Simulation summary

When the gas-phase reaction Si(CH3)2(N(CH3)2)2 + Si(NH2)(OSiH3)3 → Si(CH3)2(NH2)(N(CH3)2) + Si(OSiH3)3(N(CH3)2) (second reactant: a molecular model of an amino group on oxide; surface modeled: silicon oxynitride) is calculated with PBE0-D3(BJ)//ωB97X-D3(BJ) (remark: not checked against measurements; part of the path wasn't followed, so the barrier may be higher), the transition-state enthalpy at 298 K (relative to the separated reactants, singlet path) is 88.1 kJ/mol.

We ran PW6B95-D3(BJ)//ωB97X-D3(BJ) on the homogeneous gas reaction in which CuI oxidatively adds N2H4 to afford Cu(NH2)2I (remark: the same calculation in ωB97M-V missed its lab check on activation energies; spin-contaminated; part of the path wasn't followed, so the barrier may be higher) and found that its transition-state enthalpy at 298 K (relative to the separated reactants, singlet path) is 19.6 kJ/mol.

When the gas-phase silylation Cu(dmap)2 + SiH2Cl2 → Cu(SiHCl2)(dmap) + Hdmap (Hdmap: 1-dimethylamino-2-propanol, dmap: 1-dimethylamino-2-propoxide) is calculated with PW6B95-D3(BJ)//ωB97X-D3(BJ) (remark: not checked against measurements), the transition-state enthalpy at 298 K (relative to the separated reactants, doublet path, step 1 of 2) is 31.2 kJ/mol.

We ran r2SCAN-D4//ωB97X-D3(BJ) on gas-phase ligand exchange between TiF4 and Ga(CH3)3 to form Ti(CH3)F3 and Ga(CH3)2F (remark: not checked against measurements; DFT didn't confirm the whole path) and found that its transition-state enthalpy at 298 K (relative to the separated reactants, singlet path, step 1 of 2) is -9.1 kJ/mol.

We ran r2SCAN-D4//ωB97X-D3(BJ) on gas-phase ligand exchange between ScCl3 and SiF4 to form ScCl2F and SiClF3 (remark: not checked against measurements; the saddle lies below the separated products; part of the path wasn't followed, so the barrier may be higher) and found that its transition-state enthalpy at 298 K (relative to the separated reactants, singlet path) is 0.2 kJ/mol.

When the gas-phase protolysis Ti(NH2)CpCl2 + NH3 → Ti(NH2)2CpCl + HCl is calculated with r2SCAN-D4//ωB97X-D3(BJ) (remark: the same calculation in ωB97M-V missed its lab check on activation energies), the transition-state enthalpy at 298 K (relative to the separated reactants, singlet path, step 2 of 2) is 66.4 kJ/mol.

We ran ωB97M-V//ωB97X-D3(BJ) on the gas-phase reaction Mo(N(CH3)2)4 + Si(NH2)4 → Mo(N(CH3)2)3(NH2) + Si(NH2)3(N(CH3)2) (second reactant: a molecular model of an amino group; surface modeled: silicon nitride) (remark: not checked against measurements; DFT didn't confirm the whole path) and found that its transition-state enthalpy at 298 K (relative to the separated reactants, singlet path, step 1 of 2) is 14.2 kJ/mol.

When the addition reaction VOCl3 + BCl3 → V(BCl2O)Cl4 in the gas phase is calculated with PW6B95-D3(BJ)//ωB97X-D3(BJ) (remark: not checked against measurements), the transition-state enthalpy at 298 K (relative to the separated reactants, singlet path, step 1 of 2) is 45.9 kJ/mol.

When the addition reaction MoOCl3 + BCl3 → Mo(BCl2O)Cl4 in the gas phase is calculated with r2SCAN-D4//ωB97X-D3(BJ) (remark: not checked against measurements), the transition-state enthalpy at 298 K (relative to the separated reactants, doublet path, step 1 of 2) is -2.5 kJ/mol.

When gas-phase ligand exchange between WH3Cl2 and AlH3 to form WH4Cl and AlH2Cl is calculated with PBE0-D3(BJ)//ωB97X-D3(BJ) (remark: not checked against measurements; one step's saddle wasn't found in DFT; part of the path wasn't followed, so the barrier may be higher; strong spin-orbit coupling is left out), the transition-state enthalpy at 298 K (relative to the separated reactants, doublet path, step 1 of 2) is -145.1 kJ/mol.

We ran r2SCAN-D4//ωB97X-D3(BJ) on the gas-phase protolysis MoCp2Cl2 + N2H4 → Mo(NH2NH)CpCl2 + CpH (remark: the same calculation in ωB97M-V missed its lab check on activation energies; a far lower saddle may exist) and found that its transition-state enthalpy at 298 K (relative to the separated reactants, triplet path, step 1 of 2) is 52.6 kJ/mol.

When the gas-phase ligand exchange Rh(acac)(cod) + AlI3 → Rh(cod)I + Al(acac)I2 (acac: acetylacetonate, cod: 1,5-cyclooctadiene) is calculated with ωB97M-V//ωB97X-D3(BJ) (remark: not checked against measurements; a far lower saddle may exist), the transition-state enthalpy at 298 K (relative to the separated reactants, singlet path, step 2 of 2) is -145.3 kJ/mol.